| Crystal | Symmetry | Method | Result | experiment |
|---|---|---|---|---|
| Br<sub>5</sub>Re<sub>3</sub>S<sub>2</sub> | No. 82 | DFT-PBE | calculated band gap 1.81 eV | - |
| CaF<sub>6</sub>Mn | No. 148 | r2SCAN+U | calculated band gap 3.89 eV | - |
| B<sub>4</sub>CrLu | No. 65 | DFT-PBEsol | density 8.18 g/cm³; electronic density of states at the Fermi level N(E<sub>F</sub>) 0.07 per eV per atom | - |
| BaCo<sub>4</sub>O<sub>7</sub>Ti | No. 216 | r2SCAN+U | cell volume per atom 12.3 Å³ per atom | - |
| Fe<sub>5</sub>Si<sub>3</sub>Ta<sub>4</sub> | No. 38 | DFT-PBE | shear elastic modulus 129 GPa; Young's modulus (Y) 326 GPa | - |
| Ni<sub>3</sub>Sn | No. 59 | DFT-PBE | formation energy from the elements -0.17 eV per atom | Ni3Sn (LT, P63/mmc): formation enthalpy = -93.8 kJ/mol (298 K) |
| CoScSn | No. 131 | DFT (r2SCAN) | density 6.31 g/cm³; energy of cohesion 4.22 eV per atom; electronic density of states at the Fermi level N(E<sub>F</sub>) 0.687 per eV per atom | - |
| cubic In<sub>2</sub>S<sub>4</sub>Zn | - | r2SCAN+rVV10 | formation energy from the elements -0.84 eV per atom | - |
| B<sub>2</sub>Zr<sub>3</sub> | No. 194 | DFT (r2SCAN) | cell volume per atom 15.6 Å³ per atom | - |
| AlGaTe<sub>4</sub>Zn | No. 82 | DFT (r2SCAN) | calculated band gap 1.59 eV | - |
| BIrMg | No. 180 | DFT-PBEsol | density 10.05 g/cm³; electronic density of states at the Fermi level N(E<sub>F</sub>) 0.27 per eV per atom | - |
| PdS<sub>4</sub>V<sub>2</sub> | No. 119 | DFT (r2SCAN) | density 4.67 g/cm³; energy of cohesion 4.53 eV per atom; electronic density of states at the Fermi level N(E<sub>F</sub>) 0.178 per eV per atom | - |